{"compound": "hexagonal MnSn₂Y₆", "space_group": "P6̄2m", "method": "optB88-vdW", "DOS within ~0.2 eV of E_F [states/eV per atom]": 1.016, "maximum local spin moment [μB]": 2.816}
{"compound": "cubic IrZr₃", "space_group": "Pm3̄n", "method": "PBEsol", "DOS within ~0.4 eV of E_F [states/eV per atom]": 1.181}
{"compound": "tetragonal Ga₂SiTe", "space_group": "I4̄2d", "method": "r2SCAN", "mean atomic volume [A^3/atom]": 25.8}
{"compound": "orthorhombic Cd₄SeSnTe₄", "space_group": "Fmmm", "method": "r2SCAN", "mean atomic volume [A^3/atom]": 27.9}
{"compound": "monoclinic Al₆AsSb₅", "space_group": "Cm", "system": "tellurium atom occupying an antimony lattice site (site 4 of 5), 1 in every 30 substituted", "method": "r2SCAN", "remark": "doubtful", "substitutional energy [eV]": 0.54}
{"compound": "orthorhombic In₂PSb", "space_group": "Ima2", "system": "(010) surface plane, 11.0 Å slab", "method": "HISS+SOC", "E_vac − E_VBM [eV]": 5.12}
{"compound": "Hf6C3N2O", "space_group": "C2/m", "system": "(100) surface, 6.8 Å film", "method": "r2SCAN+rVV10", "workfunction [eV]": 2.51}
{"compound": "Mo₂S₂SeTe", "system": "bromine atom occupying a selenium lattice site in a sheet, 1 in every 6 substituted", "method": "HISS", "remark": "doubtful", "calculated largest E_g near the Fermi energy [eV]": 1.243, "calculated HOMO-LUMO gap [eV]": 1.243}